First-principles data

When a single Rh_N substitution 4.3 Å below the (100) surface of TiN is calculated with RPBE on rescaled rev-vdW-DF2 geometries (remark: the same calculation in rev-vdW-DF2 missed its lab check on pure metals), the E$_{sub}$(Rh_N), references solid Rh and gaseous NH$_3$ − 3/2 H$_2$ is 5.41 eV.
When the etch step (*O)2SiF(OH) + HF(g) + NH3(g) → (*O)2SiF2 + H2O(g) + NH3(g) (HF replacing OH, with NH3 as the proton's relay) on amorphous SiO$_2$ with an OH coverage of 4.1 nm⁻² (starting geometry around one Si atom: Si-F bond of 1.59 Å, Si-O bonds of 1.59, 1.61 and 1.63 Å, in a cell of 1.45 nm²) is calculated with r2SCAN+rVV10 (remark: one patch of a glass that a learned potential made; one site of one small amorphous model; the reference surface relaxed to a lower form; the surface is metastable, as it has a lower form), the zero-point correction to ΔE$_r$, non-interacting reactants to non-interacting products is 0.01 eV.
We ran rev-vdW-DF2//r2SCAN+rVV10 on the etch step (*N)2(*NH)Si(NH2) + HF(g) + HF(g) → (*N)(*NH)SiF(NH2) + *NH + HF(g) (HF breaking the Si-N back bond (to *N), with a second HF as the proton's relay) on β-Si$_3$N$_4$(0001) with surface densities of 6.0 NH$_2$/nm² and 6.0 NH/nm² (simulation cell with a 1.50 nm² cross-section parallel to the surface) (remark: r2SCAN+rVV10 missed its lab check on barriers; a higher saddle may lie on the way; the saddle covers only a later part of the step; the saddle covers only part of the step) and found that its reverse activation barrier relative to an intermediate is 0.08 eV.
We ran HSE on Cu migration by the interstitial mechanism in alpha-quartz GeO2 [P3121] (path: the lowest for long-range travel along one line, charge +2) (remark: a rival form or path lies close; the supercell may bias an open shell's anisotropy; not checked against measurements) and found that its rate of change of the diffusion barrier with equibiaxial tensile strain in the (001) plane is -1 meV/%, its min. dE_m/dε over orientations (uniaxial stress ∥ [100], tensile ε > 0) is -5 meV/% and its highest change in migration barrier per unit tensile strain over all orientations, uniaxial stress along [100] is 8 meV/%.
When an O atom (neighbours Ga at 1.85 Å (which has 3 O), Ga at 1.93 Å (5 O), Zn at 2.10 Å (4 O), Zn at 2.20 Å (4 O); 2.34 Å from the defect) at an O vacancy with one H 2.4 Å away (charge 0; as H on metal; the missing O was bonded to 1 Ga and 3 Zn; the metals nearest to the vacant site are Ga at 1.7 Å, Zn at 2.1 Å, Zn at 2.1 Å, Zn at 2.5 Å and Ga at 3.2 Å) in amorphous gallium zinc oxide with an atomic Ga:Zn ratio of 1:5 is calculated with r²SCAN (remark: not checked against measurements; a learned potential made the glass; this form is never the stable one in HSE06), the isotropic ¹⁷O hyperfine constant a$_{iso}$ is -57.9 MHz, the principal ¹⁷O HFCC (smallest in magnitude) is -44.5 MHz, the oxygen-17 principal hyperfine parameter A of intermediate magnitude is -44.8 MHz and the principal value of A(¹⁷O) with the largest magnitude is -84.4 MHz.
We ran r2SCAN with HSE06 band edges on iridium at the gallium position ($\mathrm{Ir_{Ga}}$) in ordered Ga$_{0.25}$Al$_{0.75}$P [P-43m] (ordered alloy) (remark: such peaks were too low in GaN) and found that its luminescence peak if a centre of charge +1 captures an electron radiatively is 1.08 eV.
When a chlorine–arsenic defect pair ($\mathrm{Cl_{C}}$–$\mathrm{As_{Si}}$) in 4H-SiC [P6$_3$mc] (4H polytype, charge -1, spin 1/2, on the hexagonal site of C and the hexagonal site of Si, about C1 symmetry, nucleus: C with 4 Si at 1.84 to 1.89 Å, 1.84 Å from the atom with the most spin) is calculated with HSE, the ¹³C hyperfine tensor eigenvalue with the smallest absolute value is 25.4 MHz, the intermediate-magnitude principal value of the ¹³C hyperfine tensor is 25.7 MHz, the principal ¹³C hyperfine coupling constant of largest magnitude is 32.8 MHz and the core polarisation term of the ¹³C isotropic HFCC is -0.99 MHz.
We ran harmonic transition-state theory on optB88-vdW//rev-vdW-DF2 on the reaction chd* → cyclo[CH2CHCHCHCHCH]* + H* on Ru(0001) precovered with 3.1 Me-amd per nm² (1.59 nm² cell, Me-amd: N,N'-dimethylacetamidinate, chd: 1,3-cyclohexadiene) (remark: the same calculation in rev-vdW-DF2 missed its lab check on clean surfaces' barriers; may be too fast, as any rise to the separated fragments isn't counted) and found that its log10 k$_f$(200 °C) in s⁻¹ is 0.6, its log10 k$_f$(300 °C) in s⁻¹ is 2.2 and its log10 k$_f$(400 °C) in s⁻¹ is 3.3.
We ran one-shot HSE06 on r2SCAN+rVV10 orbitals and geometries on a free-standing brookite TiO$_2$(210) slab with 4 cation layers (indexed with a = 9.2 Å, b = 5.4 Å, c = 5.1 Å, coverage of 7 H$_2$O per 73 Å² on each surface) (remark: not checked against measurements; some molecules are loosely bound and turn easily; sensitive to the arrangement of H; one-shot gaps come out too wide in this compound; the k-mesh can miss a band edge) and found that its EA (average of both surfaces) is 3.16 eV and its theoretical electronic band gap (counting any surface states) is 4.3 eV.
When CH$_3$Br(ads) → CH$_3$(ads) + Br(ads) on C54-TiSi$_2$(131) (Si/Ti termination, a < b < c) is calculated with rev-vdW-DF2, the C-Br bond length in the transition state (breaking bond) is 2.38 Å, the rigid-slab imaginary frequency at the first-order saddle point, given as a positive number is 263 cm^-1, the q$_{Bader}$(ads) at the TS is -0.42 e and the change in forward activation energy on including zero-point energy is -0.09 eV.
When near-interfacial N_i defect in a SiO$_2$/Si$_3$N$_4$ stack (1.1 Å deep in a-SiO$_2$ from interface 2, 1 N + 1 Si bonded in charge state +1, 3 Si bonded in charge state -3) is calculated with HSE (remark: one site in one model; its depth differs with its charge; this method missed its lab check; includes rebonding), the configuration coordinate displacement ΔQ for the +1/-1 transition is 19.1 amu^½ Å.
When yttrium at the rhodium position ($\mathrm{Y_{Rh}}$) in RhAl [Pm-3m] is calculated with optB86b-vdW on r2SCAN geometries (remark: not checked against measurements; may not be converged with the cell's size), the dissolution energy of Y with elemental bulk Y and Rh as reference states is 3.73 eV.
We ran HSE06 on r2SCAN geometries on an O atom (bonded to 3 In; 3.28 Å from the defect) at interstitial H (charge +1; as a hydroxyl; nearest metals In at 2.6 Å, In at 2.7 Å, In at 2.7 Å, In at 2.9 Å and In at 2.9 Å) in amorphous In$_2$O$_3$ (remark: such values missed their lab check; a learned potential made the glass) and found that its ¹⁷O quadrupole coupling constant (C_Q) is 2.39 MHz.
When a Zn atom (bonded to 5 O at 1.99 to 2.27 Å) (the lower in coupling of 2 such) in amorphous In-Ga-Zn oxide (In:Ga:Zn = 5:1:6) (defect-free, quenched sample 6) is calculated with LAK on r2SCAN geometries (remark: such values missed their lab check; a learned potential made the glass), the ⁶⁷Zn quadrupole coupling constant (C_Q) is 13.4 MHz.
We ran r2SCAN-D4/SMD//B3LYP-D4 on the aqueous cleavage of the Ge-O bond of Ge(GeH3)(OH)2-OGeH3 (a cluster model of germanium's native oxide) by H2O2 (keeping its O-O bond) (explicit solvation by 3 further H2O, 1 mol dm⁻³ etchant, by an associative mechanism) (remark: this method missed its lab check; the change with temperature is unreliable) and found that its base-10 logarithm of the per-bond Eyring rate in s⁻¹ at 80 °C and an etchant concentration of 1 mol L⁻¹ is 2.1.
We ran rev-vdW-DF2 on the reaction Rh(Cp)* + O* → Rh* + cyclo[CH(O)CHCHCHCH]* on Rh(100) (remark: this method missed its lab check) and found that its ΔE‡ from the separately adsorbed reactants is 1.82 eV.